DFT results

Calculations on the product complex of the gas-phase ligand exchange Co(Me-amd)2 + AlH3 → CoH(Me-amd) + AlH2(Me-amd) (quartet; Me-amd: N,N'-dimethylacetamidinate) with ωB97X-D3(BJ) yield an Al-N internuclear distance for the bond formed in going from reactants to products of 1.89 Å and an Al–N Mayer BO (bond made in the reaction) of 0.81. With r2SCAN, we obtain for the Al_Si–N_Ni pair with N off-center in NiSi (Pnma, #62) (structure type: MnP, supercell size: 96 sites) a pair separation r(Al–N) for the most stable structure identified of 1.90 Å.